With r2SCAN+rVV10, we obtain for I4/mcm Hf2Si(211) on P63/mmc Tm(0001) a work per unit area to separate the interface into two free surfaces of 2.98 J/m2, a minimum atom–atom distance between film and substrate of 2.74 Å and a contact potential difference Φ(Hf₂Si) − Φ(Tm) of 0.79 eV.

Calculations on hexagonal HfB₂(11-20)/monoclinic Pb₂O₃(10-2) with r2SCAN+rVV10 (remark: this method failed a lab check: work of separation) yield a work per unit area to separate the interface into two free surfaces of 4.54 J/m2.

With r2SCAN+rVV10, we obtain for Os(0001) in contact with FeSi-type CoSi(001) a reversible work per unit area to separate the interface into two free surfaces of 4.27 J/m2, an adhesion energy Wad (capped at twice the metal's surface energy) of 4.27 J/m2, a wetting angle of 80 degrees and an equilibrium interface separation deq of 1.97 Å.

Calculations on hexagonal LaGa₂(10-12)/tetragonal InGaP₂(100) [zincblende (110)] with r2SCAN+rVV10 (remark: this method failed a lab check: work of separation) yield a work per unit area to separate the interface into two free surfaces of 1.70 J/m2.